hybrid DFT (HSE06) gives the Ca_{Y}-N_{O} associate in bixbyite yttrium(III) oxide (charge +2, spin 1, on the Y site with 6 O at a mean 2.28 Å, about C1 symmetry, nucleus: Y with 6 O at 2.13 to 2.62 Å, 3.37 Å from the atom with the most spin) (remark: the isotropic part lacks core polarization) an isotropic ⁸⁹Y hyperfine coupling a of -2.61 MHz and an axial ⁸⁹Y hyperfine coupling b (A∥ = a + 2b) of -0.56 MHz.